Calculations on Ag2CrSe2F [Pmmn, No. 59] ((010)-layered antiferromagnetic order) with HSE06 yield a calculated minimum vertical band gap of 0.595 eV and a highest spin moment of any atom of 3.101 Bohr magnetons. Calculations on Fe6AlGe [P-6m2, No. 187] ((0001)-layered antiferromagnetic order) with HISS (remark: doubtful: it includes the strain energy of another functional's geometry) yield an energy relative to the ferromagnetically initialized state of 311.1 meV per Fe atom. Calculations on CoIrNiSi6 [P3m1, No. 156] with SCAN yield a calculated energy band gap of 0.0 eV. With PBEsol, we obtain for Bi-I ([1-100], [11-20] shear strain component = +0.75%) (remark: doubtful: the k-mesh, or the interpolation on it, may be too coarse) an average DOS within approximately ±0.2 eV of the Fermi level of 0.111 states/eV per atom.